| Formula | System | Functional | Remark | Result |
|---|---|---|---|---|
| Ge/Si₀.₂₅Ge₀.₇₅(001) heterojunction with an interfacial Ge or Si atom replaced by As | 1.59×10¹⁴ cm⁻² | DFT-r2SCAN | the alloy is an ordered stand-in | segregation energy (from the interior of Si0.25Ge0.75) 0.00 eV; segregation energy (from the interior of Ge) -0.05 eV; partition energy (inside Ge less inside Si0.25Ge0.75) 0.05 eV |
| Pb in place of Ge or Si at the interface of Ge on Si0.25Ge0.75(001) | 1.59×10¹⁴ per cm² | DFT-HSE06 | the alloy is an ordered stand-in | segregation energy (from the interior of Si0.25Ge0.75) -0.02 eV; segregation energy (from the interior of Ge) -0.01 eV; partition energy (inside Ge less inside Si0.25Ge0.75) -0.01 eV; shift of the band offsets (Ge less Si0.25Ge0.75) 0.00 eV |
| N substituting for C at the TiC(111)/4H-SiC(0001̄) interface | 3.05×10¹⁴ cm⁻² | DFT-r2SCAN | a lone dopant may differ; an idealized interface; this method failed its lab check on Si and Ge | segregation energy (from the interior of 4H-SiC) -1.92 eV; segregation energy (from the interior of TiC) 0.58 eV; partition energy (inside TiC less inside 4H-SiC) -2.50 eV; shift of the electron barrier (doped less clean) 0.03 eV |
| Bi in place of Si at the interface of PtSi(001) on Si(001) | 0.84×10¹⁴ per cm² | DFT-r2SCAN | the reference site may not be converged; an idealized interface; this method failed its lab check | segregation energy (from the interior of Si) -1.38 eV; segregation energy (from the interior of PtSi) -2.18 eV; partition energy (inside PtSi less inside Si) 0.80 eV |
| Sn in place of Ge at the interface of TiGe2(010) on Ge(001) | 1.24×10¹⁴ per cm² | DFT-r2SCAN | the contact is strongly strained; an idealized interface; this method failed its lab check | segregation energy (from the interior of Ge) -0.35 eV; segregation energy (from the interior of TiGe2) -0.40 eV; partition energy (inside TiGe2 less inside Ge) 0.04 eV |
| Ge in place of Si at the interface of NiSi(212) on Si(001) | 1.69×10¹⁴ per cm² | DFT-r2SCAN | the contact is strongly strained; an idealized interface; this method failed its lab check | segregation energy (from the interior of Si) -0.05 eV; segregation energy (from the interior of NiSi) -0.46 eV; partition energy (inside NiSi less inside Si) 0.41 eV |
| WSi₂(110)/Si(111) junction with Pd replacing W at the interface | 0.49×10¹⁴ cm⁻² | DFT-r2SCAN | another sort of site lies lower; the contact is strongly strained; an idealized interface; this method failed its lab check | segregation energy (from the interior of WSi2) -1.20 eV |
| Cl in an interfacial interstitial site of the GaP/Si(001) heterostructure | 1.69×10¹⁴ cm⁻² | DFT-r2SCAN | - | segregation energy (from the interior of Si) -0.04 eV |
| WSi₂(110)/Si(111) interface with Ge substituted for Si | 1.95×10¹⁴ cm⁻² | DFT-r2SCAN | the contact is strongly strained; an idealized interface; this method failed its lab check | segregation energy (from the interior of Si) -0.04 eV; segregation energy (from the interior of WSi2) -0.93 eV; partition energy (inside WSi2 less inside Si) 0.88 eV |
| substitutional Zn on the Ge site at the GaAs/Ge(001) interface | 0.78×10¹⁴ cm⁻² | DFT-r2SCAN | - | segregation energy (from the interior of Ge) -0.79 eV |
| O as an interstitial at the interface of Al(001) on Ge(001) | 1.55×10¹⁴ per cm² | DFT-HSE06 | an idealized interface; the same calculation in r2SCAN failed its lab check | segregation energy (from the interior of Ge) -2.40 eV; segregation energy (from the interior of Al) -0.03 eV; partition energy (inside Al less inside Ge) -2.38 eV; shift of the electron barrier (doped less clean) 0.02 eV |
| H_i at the Pd(001)/GaAs(001) interface | 1.56×10¹⁴ cm⁻² | DFT-r2SCAN | an idealized interface; this method failed its lab check on Si and Ge | segregation energy (from the interior of GaAs) -2.17 eV; segregation energy (from the interior of Pd) -0.18 eV; partition energy (inside Pd less inside GaAs) -1.99 eV; shift of the electron barrier (doped less clean) 0.00 eV |